Computed values

thermal ALD of Mo on Mo(110) using MoF6 and HCHO, doses: 10 Pa for 2 s then 100 Pa for 10 s, with 5 s purges
functional: a mean-field microkinetic model on optB88-vdW//rev-vdW-DF2 (worse than guessing on published processes)
remark: this model missed its lab check; saturation is unsure, as dense layers rebuild the surface; no growth of Mo, with solid C favoured; that may be false, as this functional puts deposition too far uphill; not yet steady
net GPC (Mo, 400 °C): 0.00 atoms/nm²